Simulation summary

full-Heusler TiFe$_{2}$Ge, compare: mixture; RPBE against the same mixture relaxed again; RPBE reaction energy for formation from the competing phases: -48 meV atom⁻¹
Cu$_{3}$Hf$_{8}$Y$_{2}$Ca$_{3}$SrTe$_{6}$ (I4/mmm), compare: mixture; RPBE against the same mixture relaxed again; RPBE reaction energy for formation from the competing phases: 39 meV atom⁻¹